PET-OMAD-S (machine-learned potential) run on Mg3ZnGe4Te12 (Pm) (remark: doubtful: the cell and its end members may not have kept one structure) finished: alloy formation enthalpy from the Pm parent compounds MgGeTe3 and ZnGeTe3 = 4.483 meV atom⁻¹